Q: What does PET-MAD-S 1.6 (machine-learned potential) give for the LaPdGa$_{2}$Si (100) surface (Imm2, no. 44) (8.4 Å thick layer)?
A: The surface energy is 1.11 J/m2.

Task: estimate the LAK result for a neutral rhodium vacancy (V$_{\mathrm{Rh}}$) in RhNiZn$_{2}$ (Fm$\bar{3}$m, no. 225) (simulation box of 32 atoms).
Answer: density of states within about 0.4 eV of the Fermi level 0.348 states/eV per atom

Q: What does PBEsol+DMFT give for a neutral oxygen vacancy (V$_{\mathrm{O}}$) (3-fold site) in β-LiFePO$_{4}$ (simulation box of 28 atoms)?
A: The largest lasting moment of a d shell in the paramagnet is 3.884 μB and the largest instantaneous moment of a d shell is 3.900 μB.

Q: What does PBEsol give for As substituting for Se (next to 2 Hg and 2 Zn) in CdHg2Zn2Se5 (F222) (1 in 15)?
A: The substitution energy is 1.50 eV.

Task: estimate the SOGGA result for La3Rh18Ga2Si10 (C2) (close pair) (remark: doubtful: it includes the strain energy of another functional's geometry).
Answer: interaction energy of the pair (negative for attraction) 0.002 eV

Q: What does r2SCAN give for the B$_{5}$P$_{2}$AsSb$_{2}$ (100) surface (C2, no. 5) (11.5 Å thick layer)?
A: The surface energy is 1.91 J/m2.

Task: estimate the HSE06 result for In8N3P2As3 (Pm).
Answer: calculated gap between filled and empty levels 0.000 eV

Q: What does optPBE-vdW give for CoNbGe$_{2}$ (P4/nmm, no. 129)?
A: The density of states within about 0.4 eV of the Fermi level is 0.654 states/eV per atom.

Task: estimate the HSE06 result for Ca$_{2}$CdAsBi (Cmc2$_{1}$, no. 36).
Answer: calculated band gap 0.86 eV

Q: What does optB86b-vdW give for a freestanding sheet of ZrS$_{2}$?
A: The electron affinity is 5.36 eV.

Task: estimate the PBEsol result for La$_{2}$Pd$_{4}$AuSb$_{3}$ (C222, no. 21).
Answer: lattice constant a 6.403 Å, lattice constant b 6.447 Å and lattice constant c 10.51 Å

Task: estimate the vdW-DF2 result for the (010) surface of CdZn2Te3 (Imm2) (13.2 Å film).
Answer: ionization potential 5.46 eV